amorphous Al₂O₃ with 7.2×10¹⁴ OH/cm², reaction [C2H3O2]* + Ru(EtCp)2 → EtCp* + [C2H3O2]Ru(EtCp)* (Ru(EtCp)2 = bis(ethylcyclopentadienyl)ruthenium) at a full inhibitor layer of acetic acid (bound by AcOH + OH* → C2H3O2* + H2O; 5.4 per nm²), 1.11 nm² supercell, gas pressure 10 Pa by transition-state theory on ωB97M-V//r2SCAN+rVV10 (remark: not checked against measurements; crowded by its periodic images; from a constrained structure, not a true saddle; one patch of a glass that a learned potential made; the final products' energy is unknown; the reference layer relaxed to a lower form; the slab has a lower form; with estimated vibrations) → log10 of the site-normalized net reaction rate in s⁻¹ at 150 °C, with competing channels neglected -54.9, log10 of the site-normalized net reaction rate in s⁻¹ at 250 °C, with competing channels neglected -44.9, log10 of the site-normalized net reaction rate in s⁻¹ at 350 °C, with competing channels neglected -38.1
bare Mo(110), reaction Ru(tmm)(CO)3 → C7H5O3Ru* + H* (by C-H scission; Ru(tmm)(CO)3 = tricarbonyl(trimethylenemethane)ruthenium) at a full inhibitor layer of bis(dimethylamino)dimethylsilane (bound by SiMe2(NMe2)2 → SiC6H17N2* + ½ H2; 2.0 per nm²), 1.54 nm² cell, gas at 10 Pa by transition-state theory on r2SCAN+rVV10 (remark: not checked against measurements; an unconfirmed saddle; assumes that the H is carried off; the inhibitors move aside, over an unknown barrier; with estimated vibrations) → log10 of the site-normalized net reaction rate in s⁻¹ at 150 °C, with competing channels neglected 4.2, log10 of the site-normalized net reaction rate in s⁻¹ at 250 °C, with competing channels neglected 4.1, log10 of the site-normalized net reaction rate in s⁻¹ at 350 °C, with competing channels neglected 3.5